DFT results

* hydroxylated monoclinic ZrO2(-111) surface (4.5 bridging OH/nm²), C atom (in C10H10ClHf; bonded to H, 2 C and Hf; one of 10 alike) of reacted HfCp2Cl2 (split into C10H10ClHf (on O) and Cl (on Zr)), at a coverage of 0.75/nm²: r2SCAN ΔSCF on r2SCAN+rVV10 geometries (remark: its lab check passed, but had no case like this; other products may be lower) C 1s BE (vs. E_vac of the adsorbate-free surface, one-point calibration to experiment) 289.94 eV
* amorphous HfO2 surface with OH at an areal density of 6.7 nm⁻², C atom (in C7H12HfNO; bonded to H, 2 C and Hf; one of 5 alike) of the adsorbed product of the step O-Hf(C5H5)(NMe2)2* + H2O → O-Hf(C5H5)(NMe2)(OH)* + HNMe2 (earlier: HfCp(NMe2)3 binds at O-H and loses NMe2 as HNMe2), at a coverage of 0.84/nm²: r2SCAN ΔSCF on r2SCAN+rVV10 geometries (remark: its lab check passed, but had no case like this; one small patch, and a learned potential made the glass; the product may have lower forms) C 1s BE (vs. E_vac of the adsorbate-free surface, one-point calibration to experiment) 289.27 eV
* hydroxyl-covered (0001) face of alpha-Al2O3 bearing 15.3 bridged OH groups per square nanometre, C atom (in a molecule with no bond to the surface; bonded to 3 H and C; one of 4 alike) of intact adsorbed Si(OEt)4, at a coverage of 0.73/nm²: PBEsol ΔSCF on r2SCAN+rVV10 geometries (remark: its lab check passed, but had no case like this) C 1s BE (vs. E_vac of the adsorbate-free surface, one-point calibration to experiment) 289.59 eV
* α-cristobalite SiO2(101) with 4.9 single silanols per nm², C atom (in C6H15O6Si; bonded to H, 2 O and C) of the adsorbed product of the step O-Si(OEt)3* + O3 → O-Si(OEt)2(OCHMe-OOOH)* (earlier: Si(OEt)4 binds at O-H and loses OEt as EtOH), coverage 0.61 per nm²: HSE06 ΔSCF on r2SCAN+rVV10 geometries (remark: its lab check passed, but had no case like this; the product may have lower forms) C 1s BE (vs. E_vac of the adsorbate-free surface, one-point calibration to experiment) 294.25 eV
* pristine Cu(111), C atom (bonded to 2 H, C and Si) of intact adsorbed (3-aminopropyl)triethoxysilane, at a coverage of 0.67/nm²: r2SCAN ΔSCF on r2SCAN+rVV10 geometries (remark: its lab check passed, but had no case like this) C 1s binding energy (referenced to the Fermi level, calibrated to one measured line) 284.39 eV
* Mo(110) with one threefold-site O atom per two top-layer Mo atoms (2×1 periodicity), C atom (bonded to H, 2 C and Hf; one of 10 alike) of intact adsorbed HfCp2Cl2, at a coverage of 0.89/nm²: PBEsol ΔSCF on r2SCAN+rVV10 geometries (remark: its lab check passed, but had no case like this; the hole is probably overscreened in this small cell) C 1s binding energy (referenced to the Fermi level, calibrated to one measured line) 285.22 eV
* Ir(111)-(2×2) with 0.25 ML of O in fcc sites, C atom (bonded to H, 2 C and Ir; C-C 1.45 to 1.53 Å, C-Ir 2.17 Å) of intact adsorbed (1,3-cyclohexadiene)(methylcyclopentadienyl)iridium, at a coverage of 0.98/nm²: r2SCAN ΔSCF on r2SCAN+rVV10 geometries (remark: its lab check passed, but had no case like this; partly dissociated, with a bond stretched by over 18%; a bond of the surface opens) C 1s binding energy (referenced to the Fermi level, calibrated to one measured line) 283.40 eV